Simulation summary

## TaNbSe<sub>8</sub> (space group P422), (1 1 0) face, 16.7 Å film
r2SCAN+D3(BJ)-ATM results
remark: doubtful: it includes the strain energy of another functional's geometry
surface energy: 0.23 J/m2

## Ga2AlP2As (space group I-4m2), (100) surface, 5.9 Å film
DFT-r2SCAN results
remark: doubtful: it includes the strain energy of another functional's geometry
surface energy: 0.94 J/m2

## CaMg<sub>2</sub>Sb<sub>2</sub> (space group P-3m1), (10-11) face, 10.6 Å film
DFT-PBEsol results
surface energy: 0.80 J/m2

## Cs<sub>2</sub>TiBrICl<sub>4</sub> (space group I4mm), (1 0 0) face, 14.8 Å film
PET-OMat-S (machine-learned potential) results
surface energy: 0.06 J/m2

## cubic TiS2 (space group Fd-3m), (001) surface, 4.9 Å film
DFT-PBE results
surface energy: 0.33 J/m2

## CaZn<sub>2</sub>Si<sub>2</sub> (space group Imm2), (1 0 0) face, 8.2 Å film
DFT-PBE results
surface energy: 0.83 J/m2

## Co<sub>3</sub>Fe<sub>2</sub>Ni (space group Pmm2), (1 1 0) face, 4.0 Å film
PET-OMat-S (machine-learned potential) results
surface energy: 2.06 J/m2

## Zr<sub>3</sub>Ga<sub>2</sub> (space group P4/mbm), (1 0 0) face, 10.9 Å film
DFT-r2SCAN results
remark: doubtful: it includes the strain energy of another functional's geometry
surface energy: 2.15 J/m2

## fluorite-type CoSi<sub>2</sub> (space group Fm-3m), (1 1 1) face, 6.1 Å film
WC results
remark: doubtful: it includes the strain energy of another functional's geometry
surface energy: 1.62 J/m2

## InGaN<sub>2</sub> (space group R-3m), (11-20) face, 4.7 Å film
DFT-r2SCAN results
surface energy: 1.95 J/m2

## Ni<sub>2</sub>GeSi (space group P2<sub>1</sub>), (0 0 1) face, 9.2 Å film
DFT-PBE results
remark: doubtful: it includes the strain energy of another functional's geometry
surface energy: 0.75 J/m2

## orthorhombic CsPbBr<sub>3</sub>, (0 1 0) face, 7.0 Å film
PET-MAD-S 1.6 (machine-learned potential) results
surface energy: 0.20 J/m2

## ilmenite MgTiO<sub>3</sub>, (0001) face, 14.0 Å film
DFT-r2SCAN results
surface energy: 2.13 J/m2

## Rb<sub>2</sub>CaHfSe<sub>4</sub> (space group C2/m), (0 1 0) face, 4.0 Å film
PET-MAD-S 1.6 (machine-learned potential) results
surface energy: 0.31 J/m2

## CsSbF6 (space group R-3), (11-20) surface, 7.6 Å film
CHGNet 0.3.0 (machine-learned potential) results
remark: doubtful
surface energy: 0.07 J/m2

## B1 VC, (0 0 1) face, 10.3 Å film
PET-OMat-S (machine-learned potential) results
surface energy: 1.01 J/m2
lab value: VC (Fm-3m): mean surface energy 1.35 J/m²

## Ga<sub>2</sub>Al<sub>2</sub>GeO<sub>8</sub> (space group C2/m), (0 0 1) face, 22.9 Å film
r2SCAN+D3(BJ) results
remark: doubtful: it includes the strain energy of another functional's geometry
surface energy: 1.83 J/m2

## TiVC<sub>2</sub> (space group R-3m), (11-20) face, 9.0 Å film
DFT-PBE results
surface energy: 3.27 J/m2

## C40 HfSn<sub>2</sub>, (0001) face, 5.1 Å film
DFT-PBE results
remark: doubtful: it includes the strain energy of another functional's geometry
surface energy: 1.04 J/m2

## rutile TiO<sub>2</sub> (space group P4<sub>2</sub>/mnm), (1 0 0) face, 7.0 Å film
DFT (LDA) results
remark: doubtful: it includes the strain energy of another functional's geometry
surface energy: 1.14 J/m2
lab value: TiO2 (rutile, P42/mnm): mean surface energy 2.2 J/m² (anhydrous surface)

## delta-AuSn (space group P63/mmc), (10-10) surface, 18.8 Å film
DFT-PBEsol results
surface energy: 0.68 J/m2

## hcp Cd, (0001) face, 15.9 Å film
SevenNet-0 (machine-learned potential) results
surface energy: 0.30 J/m2
lab value: Cd (phase not stated): mean surface energy 0.67 J/m² (573 K)

## Zr2Ir (space group I4/mcm), (101) surface, 8.5 Å film
DFT-PBEsol results
surface energy: 1.97 J/m2

## Sc<sub>5</sub>AlN<sub>6</sub> (space group P31m), (10-10) face, 5.4 Å film
DFT-r2SCAN results
remark: doubtful: it includes the strain energy of another functional's geometry
surface energy: 1.57 J/m2

## WMo<sub>2</sub> (space group Fmmm), (0 1 0) face, 8.9 Å film
EAM (force field) results
surface energy: 2.31 J/m2

## MoRuNi (space group C2/m), (1 0 0) face, 9.3 Å film
PET-OMat-S (machine-learned potential) results
surface energy: 2.37 J/m2

## Mg3ZnO4 (space group R-3m), (11-20) surface, 4.5 Å film
r2SCAN+D4 results
remark: doubtful: it includes the strain energy of another functional's geometry
surface energy: 2.51 J/m2

## wurtzite CdTe, (11-20) face, 6.9 Å film
DFT (LDA) results
remark: doubtful: it includes the strain energy of another functional's geometry
surface energy: 0.33 J/m2

## NaBS<sub>2</sub> (space group P2<sub>1</sub>/c), (1 1 0) face, 8.5 Å film
SCAN results
remark: doubtful: it includes the strain energy of another functional's geometry
surface energy: 0.33 J/m2

## beta-Ga<sub>2</sub>O<sub>3</sub>, (1 0 0) face, 6.1 Å film
PBE+D4 results
remark: doubtful: it includes the strain energy of another functional's geometry
surface energy: 0.82 J/m2

## rock-salt YN, (0 0 1) face, 12.3 Å film
WC results
remark: doubtful: it includes the strain energy of another functional's geometry
surface energy: 1.22 J/m2

## NiSnSb<sub>2</sub> (space group R3m), (11-20) face, 6.3 Å film
DFT-PBE results
remark: doubtful: it includes the strain energy of another functional's geometry
surface energy: 0.27 J/m2